| Crystal | Case | Functional | Remark | Work function difference (coated minus uncoated) [eV] |
|---|---|---|---|---|
| bare (111)-oriented copper surface | ordered monolayer of the phosphonic acid C11H26NO3P (R-PO(OH)2 → RPO3H* + ½ H2, R = 11-aminoundecyl), grafting density 5.21 molecules/nm², 2 per simulation cell | r2SCAN+rVV10 on rev-vdW-DF2 geometries | this kind of calculation missed its lab check; such changes were mostly too negative | -1.00 |